According to HSEsol, O6 Sc3 Y1 (space group Ia-3, no. 206) has a net moment of 0.0 μB per atom.
According to HSEsol, Ba3NiO4 (space group R-3c) has a net moment of 0.0 μB per atom.